* 4H-SiC(0001) covered by adsorbed hydrogen, neutral N atom on Si's site, 0.98 nm² cell: r²SCAN+rVV10 (remark: charges from the smooth valence density) Bader charge of the N atom (in the top atomic layer, without that site's H) -0.74 e